DFT results

Formula; Space group; Case; Functional; Maximum first-shell bond length around germanium [Å]; Strain along the (010) plane normal [%]
Ge1 O7 Si1 Y2; Cm; +0.5% biaxial strain parallel to (010); GGA-PBE; 1.771; -0.545